compound & space group & system & theory & remark & result \\
\hline
PdLaGe2 & - & thin film exposing the (001) face, ~9 Å thick, outermost La replaced by Y & r2SCAN-L & - & density of states within about 0.2 eV of the Fermi energy 0.491 states/eV per atom \\
IrFeRuSi & F-43m & (110) slab, 8.3 Å slab & r2SCAN meta-GGA & - & density of states within about 0.2 eV of the Fermi energy 0.471 states/eV per atom; spin polarisation of the electronic states near the Fermi level 19.85 %; highest spin magnetic moment among all atomic sites 3.432 μB \\
Al3AuRh2Zr3 & P-62m & (10-10) slab, 6.3 Å slab & WC & - & density of states within about 0.2 eV of the Fermi energy 0.857 states/eV per atom \\
MnCoS2 & P-4m2 & sheet, 2 layers & TM & - & density of states within about 0.2 eV of the Fermi energy 0.654 states/eV per atom \\
GeSiCSn & Pmm2 & (100) slab, 9.0 Å slab & r2SCAN+SOC & - & density of states within about 0.2 eV of the Fermi energy 0.164 states/eV per atom \\
Ru3V2Zr & P4/mmm & (110) slab, 6.3 Å slab & mBEEF & - & density of states within about 0.2 eV of the Fermi energy 1.012 states/eV per atom \\
NiAlP & - & (110) film, about 12 Å thick (on the ordered crystal's own axes) & SOGGA & - & density of states within about 0.2 eV of the Fermi energy 0.207 states/eV per atom \\
CuSr2 & I4/mmm & - & HSE06 hybrid DFT & - & density of states within about 0.2 eV of the Fermi energy 0.887 states/eV per atom; ⟨v_F⟩ 4.413 10⁵ m/s \\
Al2NiIr2Ru3 & P4/mmm & (110) slab, 3.9 Å slab & DFT (PBEsol) & - & density of states within about 0.2 eV of the Fermi energy 1.603 states/eV per atom \\
PuSrO4 & R-3m & (11-20) slab, 5.8 Å slab & DFT (PBEsol) & doubtful & density of states within about 0.2 eV of the Fermi energy 0.641 states/eV per atom; spin polarisation of the electronic states near the Fermi level 100 % \\
RuTa & - & thin film exposing the (010) face, thickness t ≈ 10 Å & HSE12s & - & density of states within about 0.2 eV of the Fermi energy 0.545 states/eV per atom \\
AgRu & R-3m & (11-20) surface, 9.5 Å film & r2SCAN meta-GGA & - & density of states within about 0.2 eV of the Fermi energy 1.354 states/eV per atom \\
AlCo2Ge2 & P-3m1 & (0001) slab, 14.1 Å slab & r2SCAN meta-GGA & - & density of states within about 0.2 eV of the Fermi energy 0.359 states/eV per atom \\
In3AlSb4 & C2/m & (100) surface, 21.0 Å film & r2SCAN meta-GGA & - & density of states within about 0.2 eV of the Fermi energy 0.468 states/eV per atom \\
InMg2Ca8 & Imm2 & (010) slab, 8.8 Å slab & HSE06 hybrid DFT & - & density of states within about 0.2 eV of the Fermi energy 0.686 states/eV per atom \\
Ni5Ir4 & I4/mmm & (110) slab, 22.0 Å slab & vdW-DF2 & - & density of states within about 0.2 eV of the Fermi energy 1.604 states/eV per atom \\
ordered TaW0.8Mo0.2 & P4/mmm & (110) slab, 9.1 Å slab & BEEF-vdW & doubtful & density of states within about 0.2 eV of the Fermi energy 0.769 states/eV per atom \\
Al3CoRhRu & P3m1 & (11-20) slab, 6.2 Å slab & r2SCAN+rVV10 & - & density of states within about 0.2 eV of the Fermi energy 0.591 states/eV per atom \\
CsBiN & C2/m & - & r2SCAN meta-GGA & - & density of states within about 0.2 eV of the Fermi energy 0.556 states/eV per atom \\
SnMgP & P4/nmm & (100) slab, 8.8 Å slab & HSE06 hybrid DFT & doubtful & density of states within about 0.2 eV of the Fermi energy 0.284 states/eV per atom \\
NiCo4 & Immm & (010) slab, 3.5 Å slab & DFT (PBEsol) & - & density of states within about 0.2 eV of the Fermi energy 1.342 states/eV per atom; spin polarisation of the electronic states near the Fermi level -74.94 %; highest spin magnetic moment among all atomic sites 1.821 μB \\
Pd8Ag & I4/mmm & (110) surface, 11.7 Å film & DFT (PBEsol) & - & density of states within about 0.2 eV of the Fermi energy 1.786 states/eV per atom \\
CoLaC & P2_1/c & (010) slab, 9.3 Å slab & HSE12s+SOC & - & density of states within about 0.2 eV of the Fermi energy 0.233 states/eV per atom \\
SnGaAg2Ba & P4/nmm & - & r2SCAN meta-GGA & - & density of states within about 0.2 eV of the Fermi energy 0.486 states/eV per atom \\